DFT results

| Formula | Method | Remark | Segregation energy, E_seg, with respect to the most stable bulk site in Mo (negative for attraction) [eV] |
|---|---|---|---|
| F diffusion along the Σ13 (431)[-111] symmetric tilt grain boundary in bcc Mo | r2SCAN | this method missed its lab check | -2.41 |